AMSET without the carriers' screening of phonons (r2SCAN's bands fitted to HSE06's, with spin-orbit coupling) predicts that CdAl4Sb4S in I-4 (temperature: 600, bands: hse06, carriers: holes, doping: 19) has a S (AMSET, p = 10¹⁹ cm⁻³, T = 600 K) of 466 μV/K, an AMSET-calculated p-type power factor maximized over carrier concentration at 600 K of 25.0 μW/(cm K²), an AMSET best-axis power factor S²σ at optimal hole doping at 600 K of 25.8 μW/(cm K²), a thermoelectric power factor (PF) anisotropy ratio, best/worst axis, with hole doping optimized for the best axis (AMSET, T = 600 K) of 1.1 and a peak p-type ZT at 600 K with an assumed lattice thermal conductivity of 0.88.